Simulation summary

When interstitial C next to a vacancy of Zr in Zr3Al [Pm-3m] is calculated with PBEsol (remark: not checked against measurements; probably only metastable against splitting into two defects), the ΔEf relative to the most stable C site (Zr-rich limit set by E_f = 0 for a native defect) is 2.83 eV, the ΔEf relative to the most stable C site (Al-rich limit set by E_f = 0 for a native defect) is 2.40 eV and the E_f − E_f,min for C sites at mid-range chemical potentials is 2.62 eV.